First-principles data

Compound & Space group & Case & Theory & Remark & Result \\
\hline
MgHg₂ZnTe₄ & P3m1, no. 156 & under +1.12% shear between [112̄0] and [0001] & DFT-r2SCAN & - & total energy per atom referenced to zero strain 0.163 meV per atom; τ_shear 0.140 GPa \\
Hf2ZrCN2 & P3m1 & - & DFT-r2SCAN & without LO-TO splitting & highest-frequency Γ mode without LO–TO splitting 604 1/cm \\
Ni₂Cu₃ & C2/m, no. 12 & - & EAM (force field) & - & B0 130 GPa \\
CsHgInI₆ & P312, no. 149 & - & DFT-r2SCAN & - & atomic volume 49.8 Å3/atom \\
Zr3S4Te2 & P-3m1 & at 1.5 GPa & r²SCAN+rVV10 & - & softest optical mode frequency at q = 0 (negative if unstable) 24.37 1/cm \\
Nb11Os & Immm & - & DFT-PBEsol & without LO-TO splitting & highest-frequency Γ mode without LO–TO splitting 242 1/cm \\
Ti3In2Al & P4/mmm & - & DFT-PBEsol & doubtful & Drude plasma frequency for light polarized along c 2.453 eV \\
Zn₂Ge₂P₂SbAs & P1, no. 1 & - & CAM-B3LYP & - & computed bandgap energy 3.60 eV \\
YRuSi & P6̄m2, no. 187 & - & DFT-HSE06 & - & computed bandgap energy 0.00 eV \\
BeHgS₂ & Cm, no. 8 & under biaxial strain of +0.75% in the (001) plane & DFT-PBEsol & doubtful & static εr 14.0 \\
CaAlNbIr₂ & I4̄m2, no. 119 & - & DFT-HSE06 & - & mean density of states in a window of roughly ±0.2 eV centred on EF 0.616 states/eV per atom \\
BaTe₃ & P4̄2₁m, no. 113 & - & DFT-PBEsol & without LO-TO splitting & highest-frequency Γ mode without LO–TO splitting 145 1/cm \\
BaSrSi4 & F-43m & - & DFT-PBEsol & without LO-TO splitting & highest-frequency Γ mode without LO–TO splitting 352 1/cm \\
RuBiSe & P2₁/c, no. 14 & - & DFT-r2SCAN & - & computed bandgap energy 0.50 eV \\
CaGeSeO₆ & P312, no. 149 & - & HISS+SOC & - & atomic volume 11.4 Å3/atom \\
ScAlO₃ & Pmc2₁, no. 26 & in the YAlO₃ lattice & GW (G0W0@HSE06) & - & computed minimum direct energy gap 6.232 eV \\